DFT results

According to r2SCAN and r2SCAN+rVV10, tetragonal ordered Mg<sub>0.4</sub>Cd<sub>0.2</sub>Zn<sub>0.4</sub>Te (I-4m2) (remark: signs depend on the cell's orientation) has a Pockels coefficient (r13) of 3.22 pm/V and a Pockels coefficient (r51) of 3.13 pm/V.

At the r2SCAN and r2SCAN+rVV10 level, W2MoSe4S2 (P3m1) (remark: signs depend on the cell's orientation) shows a Pockels coefficient (r33) of 0.87 pm/V, a Pockels coefficient (r22) of 0.15 pm/V, a Pockels coefficient (r51) of -0.13 pm/V and a Pockels coefficient (r13) of -0.04 pm/V.

According to DFT (r2SCAN), triclinic BaIn(BF<sub>4</sub>)F<sub>2</sub> (P1) (remark: signs depend on the cell's orientation) has a Pockels coefficient (r42) of 0.98 pm/V, a Pockels coefficient (r62) of -0.90 pm/V, a Pockels coefficient (r11) of -0.89 pm/V, a Pockels coefficient (r13) of -0.64 pm/V, a Pockels coefficient (r61) of 0.51 pm/V and a Pockels coefficient (r23) of -0.38 pm/V.

According to r2SCAN and r2SCAN+rVV10, orthorhombic Ba<sub>2</sub>SnS<sub>4</sub> (Ama2) (remark: signs depend on the cell's orientation) has a Pockels coefficient (r42) of 2.89 pm/V, a Pockels coefficient (r13) of -2.79 pm/V, a Pockels coefficient (r23) of 2.68 pm/V, a Pockels coefficient (r51) of -2.19 pm/V and a Pockels coefficient (r33) of 1.58 pm/V.

According to DFT (r2SCAN), tetragonal CuBS<sub>2</sub> (I-42d) (remark: signs depend on the cell's orientation) has a Pockels coefficient (r41) of -0.76 pm/V and a Pockels coefficient (r63) of -0.34 pm/V.

At the DFT (r2SCAN) level, tetragonal zinc titanium nitride (I-42d) (remark: signs depend on the cell's orientation) shows a Pockels coefficient (r63) of -5.81 pm/V and a Pockels coefficient (r41) of -4.96 pm/V.

At the DFT (r2SCAN) level, rhombohedral Ag<sub>3</sub>AuS<sub>2</sub> (R32) (remark: signs depend on the cell's orientation) shows a Pockels coefficient (r11) of -9.88 pm/V and a Pockels coefficient (r41) of -1.09 pm/V.

According to DFT (r2SCAN), α-tellurium dioxide (P4<sub>1</sub>2<sub>1</sub>2) (remark: signs depend on the cell's orientation) has a Pockels coefficient (r41) of -0.51 pm/V.

According to DFT (r2SCAN), Zn2SeS (P3m1) (remark: signs depend on the cell's orientation) has a Pockels coefficient (r33) of 2.23 pm/V, a Pockels coefficient (r13) of -1.01 pm/V, a Pockels coefficient (r51) of -0.97 pm/V and a Pockels coefficient (r22) of 0.09 pm/V.

According to DFT (r2SCAN), monoclinic Ba<sub>2</sub>TeO<sub>5</sub> (C2) (remark: signs depend on the cell's orientation) has a Pockels coefficient (r61) of -0.37 pm/V and a Pockels coefficient (r12) of -0.22 pm/V.

According to DFT (r2SCAN), GaPO2S2 (C2) (remark: signs depend on the cell's orientation) has a Pockels coefficient (r61) of -2.67 pm/V, a Pockels coefficient (r32) of 2.19 pm/V, a Pockels coefficient (r41) of 1.84 pm/V, a Pockels coefficient (r43) of 1.37 pm/V, a Pockels coefficient (r12) of -1.29 pm/V and a Pockels coefficient (r22) of -0.79 pm/V.

According to DFT (r2SCAN), orthorhombic Sr<sub>2</sub>YAlS<sub>5</sub> (Cmc2<sub>1</sub>) (remark: signs depend on the cell's orientation) has a Pockels coefficient (r23) of -1.33 pm/V, a Pockels coefficient (r42) of -1.22 pm/V, a Pockels coefficient (r33) of -0.81 pm/V, a Pockels coefficient (r51) of 0.48 pm/V and a Pockels coefficient (r13) of 0.44 pm/V.

At the DFT (r2SCAN) level, tetragonal ordered Cd<sub>0.5</sub>Zn<sub>0.5</sub>GeP<sub>2</sub> (I-4) (remark: signs depend on the cell's orientation) shows a Pockels coefficient (r63) of -3.44 pm/V, a Pockels coefficient (r41) of -3.39 pm/V, a Pockels coefficient (r13) of -0.10 pm/V and a Pockels coefficient (r51) of -0.10 pm/V.

At the DFT (r2SCAN) level, Y2Ag2SeS3 (Cm) (remark: signs depend on the cell's orientation) shows a Pockels coefficient (r31) of -0.26 pm/V, a Pockels coefficient (r62) of 0.25 pm/V, a Pockels coefficient (r23) of -0.12 pm/V and a Pockels coefficient (r21) of -0.03 pm/V.

At the DFT (r2SCAN) level, orthorhombic TlSrVO<sub>4</sub> (P2<sub>1</sub>2<sub>1</sub>2<sub>1</sub>) (remark: signs depend on the cell's orientation) shows a Pockels coefficient (r41) of -0.36 pm/V, a Pockels coefficient (r52) of -0.21 pm/V and a Pockels coefficient (r63) of 0.04 pm/V.

According to r2SCAN and r2SCAN+rVV10, epsilon-gallium telluride (P-6m2) (remark: signs depend on the cell's orientation) has a Pockels coefficient (r22) of 2.43 pm/V.